Computed values

| Formula | Symmetry | Case | Functional | Remark | Result |
|---|---|---|---|---|---|
| Zr4Co | Ibam | (010) surface, 18.9 Å film | hybrid DFT (HSE06) | - | density of states within about 0.2 eV of the Fermi energy 0.702 states/eV per atom |
| Zr6CO2 | - | (10-10)-oriented slab, roughly 15 angstroms thick, using the ordered phase's crystallographic axes, outermost oxygen atoms replaced by selenium | DFT (PBEsol) | - | density of states within about 0.2 eV of the Fermi energy 0.866 states/eV per atom |
| HfZr2Rh3 | Immm | (010) facet, t_film = 8.7 Å | r2SCAN+SOC | - | density of states within about 0.2 eV of the Fermi energy 0.773 states/eV per atom |
| Hf2TiNbN4 | R3m | (11-20) facet, t_film = 4.7 Å | DFT (PBEsol) | - | density of states within about 0.2 eV of the Fermi energy 0.628 states/eV per atom |
| BaRh2GaAs | I4mm | - | HISS | - | density of states within about 0.2 eV of the Fermi energy 0.187 states/eV per atom |
| Ta2NbAsP2 | Amm2 | - | DFT (r2SCAN) | - | density of states within about 0.2 eV of the Fermi energy 0.160 states/eV per atom |
| V3Cr4 | R3m | (11-20) facet, t_film = 6.1 Å | r2SCAN+rVV10 | - | density of states within about 0.2 eV of the Fermi energy 1.195 states/eV per atom |
| MgAgBi | F-43m | - | r2SCAN+SOC | - | density of states within about 0.2 eV of the Fermi energy 0.164 states/eV per atom; mean magnitude of the group velocity on the Fermi surface 7.761 10⁵ m/s |
| Y3Au2Ga | P4/mmm | (110) facet, t_film = 7.5 Å | r2SCAN+SOC | - | density of states within about 0.2 eV of the Fermi energy 0.851 states/eV per atom |
| Hf2Zr3Rh3 | Immm | (100) facet, t_film = 8.5 Å | MS-PBEl | - | density of states within about 0.2 eV of the Fermi energy 0.805 states/eV per atom |
| BaSrPt | P3m1 | - | rev-vdW-DF2 | - | density of states within about 0.2 eV of the Fermi energy 0.435 states/eV per atom |
| BaPt2Ga2 | P4/nmm | (100) facet, t_film = 6.7 Å | DFT-LDA | doubtful | density of states within about 0.2 eV of the Fermi energy 0.404 states/eV per atom |
| Hf2PtAu | P21/m | (100) facet, t_film = 10.2 Å | DFT (r2SCAN) | doubtful | density of states within about 0.2 eV of the Fermi energy 0.559 states/eV per atom |
| BaSr2Pd2 | Cmc21 | (100) facet, t_film = 6.7 Å | DFT-LDA | - | density of states within about 0.2 eV of the Fermi energy 0.553 states/eV per atom |
| SrLaAgIn | - | (110)-oriented slab, ~8 Å thick, outermost In replaced by Al | hybrid DFT (HSE06) | - | density of states within about 0.2 eV of the Fermi energy 0.615 states/eV per atom |
| MgHf4N5 | I4/m | - | DFT (r2SCAN) | - | density of states within about 0.2 eV of the Fermi energy 0.200 states/eV per atom |
| BaGa3Al | - | (100)-oriented slab, ~11 Å thick, outermost Al replaced by In | HISS | doubtful | density of states within about 0.2 eV of the Fermi energy 0.428 states/eV per atom |
| TiTaIr2 | P4/mmm | - | HISS | - | density of states within about 0.2 eV of the Fermi energy 0.227 states/eV per atom; mean magnitude of the group velocity on the Fermi surface 7.038 10⁵ m/s |
| Hf4InSn | P4/mcc | (101) facet, t_film = 4.3 Å | DFT (PBEsol) | - | density of states within about 0.2 eV of the Fermi energy 1.359 states/eV per atom |
| Rh3Cu | R-3m | (11-20) surface, 5.3 Å film | hybrid DFT (HSE06) | - | density of states within about 0.2 eV of the Fermi energy 0.900 states/eV per atom |
| Sr2PdAg | - | (110) film, about 13 Å thick | DFT (r2SCAN) | doubtful | density of states within about 0.2 eV of the Fermi energy 0.523 states/eV per atom |
| CrWN2 | R3m | (11-20) facet, t_film = 8.5 Å | DFT (r2SCAN) | not the ground state | density of states within about 0.2 eV of the Fermi energy 0.203 states/eV per atom; degree of spin polarisation around EF 58.92 % |
| YScPd4Sn2 | R-3m | (11-20) facet, t_film = 6.9 Å | OFR2 | - | density of states within about 0.2 eV of the Fermi energy 0.464 states/eV per atom |
| La3Cu | P4/mmm | (110) surface, 12.8 Å film | optB88-vdW | - | density of states within about 0.2 eV of the Fermi energy 1.391 states/eV per atom |
| La2Rh2In3 | C2/m | (100) facet, t_film = 14.1 Å | r2SCAN+SOC | - | density of states within about 0.2 eV of the Fermi energy 0.726 states/eV per atom |
| NbRuAu | Cmcm | - | MS-B86bl | - | density of states within about 0.2 eV of the Fermi energy 0.458 states/eV per atom |
| Pt4Au5 | I4/mmm | (110) facet, t_film = 12.1 Å | SG4 | doubtful | density of states within about 0.2 eV of the Fermi energy 0.831 states/eV per atom |
| LaAg2Si2 | I4/mmm | (100) surface, 4.3 Å film | DFT (r2SCAN) | - | density of states within about 0.2 eV of the Fermi energy 0.417 states/eV per atom |
| YMn2Ga4 | I4/mmm | (101) facet, t_film = 8.0 Å | HSEsol | - | density of states within about 0.2 eV of the Fermi energy 0.371 states/eV per atom; degree of spin polarisation around EF -14.11 %; maximum atom-resolved spin moment 4.375 μB |
| HfMo2Ga2 | P4/mbm | (101) facet, t_film = 10.6 Å | vdW-DF3-opt1 | - | density of states within about 0.2 eV of the Fermi energy 0.596 states/eV per atom |
| Y3Sb2Te | P-3m1 | (10-10) facet, t_film = 11.2 Å | DFT (r2SCAN) | - | density of states within about 0.2 eV of the Fermi energy 0.612 states/eV per atom |
| TaRu3Co2Al4 | Amm2 | (010) facet, t_film = 4.2 Å | DFT (r2SCAN) | - | density of states within about 0.2 eV of the Fermi energy 0.625 states/eV per atom; degree of spin polarisation around EF -7.49 %; maximum atom-resolved spin moment 1.788 μB |